DFT results

crystal, symmetry, case, theory, remark, result
the gas-phase dissociation AlHMeCl → AlHCl + CH3, -, -, CCSD(T)//ωB97X-D3(BJ), not checked against measurements, dissociation energy at 0 K 3.53 eV
"HfO2(-111) (monoclinic, hydroxylated, terminal OH 2.3/nm², bridging OH 2.3/nm²)", -, "band of the O-H stretch of OH bonded to Hf (one mode per cell) at the reacting site before the step OH* + aniline → NHPh* + H2O, 1.3 nm² supercell", r2SCAN+rVV10, not checked against measurements, IR intensity per cell from the dynamic dipole normal to the surface 13 km/mol
"fluorinated wurtzite ZnO(10-10), with 11.9 F per nm²", -, surface O atom (bonded to 4 Zn; 2.6 Å below the surface's top heavy atom; one of 4 alike), HSE06 ΔSCF on r2SCAN+rVV10 geometries, "its lab check passed, but had no case like this; the surface is metastable, as it has a lower form", oxygen 1s ionisation energy referred to the vacuum level and calibrated against one measured line 537.03 eV; EB(O 1s) − EB(substrate O 1s) -0.21 eV
"one HF molecule on a defect-free, unsupported hexagonal SiO2 bilayer membrane", -, -, rev-vdW-DF2 on r2SCAN+rVV10 geometries, "r2SCAN+rVV10 missed its lab check on the few such cases measured; partly strain, at r2SCAN+rVV10's lattice constant", potential energy at the permeation saddle point relative to infinite gas–sheet separation 0.051 eV; energy barrier Eb for crossing the membrane from the physisorption well 0.246 eV; barrier height from the potential well within the aperture to the top of the permeation energy profile 0.35 eV
the reaction SiH2F* → SiH2* + F* on Rh(211), -, -, harmonic transition-state theory on optB88-vdW//rev-vdW-DF2, "the same calculation in rev-vdW-DF2 missed its lab check on barriers; only an estimate, as no saddle converged", "lg(k_rev/s⁻¹) at 300 °C, site-normalised, unit coverages 6.9"
BN, F-43m, "point defect V(B), charge -1, spin 1, about Cs symmetry, nucleus: N with 4 B at 1.56 to 1.58 Å, 2.44 Å from the atom with the most spin, mean of 2 alike", r2SCAN on HSE06 geometries, -, ¹⁴N quadrupole coupling constant e²qQ/h 0.13 MHz; N↑ − N↓ in the atom's Voronoi cell 0.040 electrons
bixbyite In2O3, Ia-3, "N on O's site next to Si on In's site, charge +1, spin 1/2, on the In site with 6 O at a mean 2.19 Å, about C1 symmetry, nucleus: In with 5 O at 2.13 to 2.40 Å and 1 N at 2.14 Å, 2.14 Å from the atom with the most spin", DD-PBE0 on HSE06 geometries, this charge is never the stable one, ¹¹⁵In nuclear quadrupole coupling constant -167 MHz; N↑ − N↓ in the atom's Voronoi cell -0.004 electrons
rutile SnO2, P42/mnm, "point defect Li(Sn), defects of charge -3, no scattering by free electrons or holes, mean over crystal directions", PBEsol (partly with r2SCAN force constants) + T-matrix and Boltzmann transport, the same calculation in r2SCAN missed its lab check on dopants that give free carriers; the defect's scattering is probably a little low, defect concentration nd that lowers κL by 10% at 300 K 1.7e+19 per cm³; defect concentration nd that lowers κL by 50% at 300 K 2.3e+20 per cm³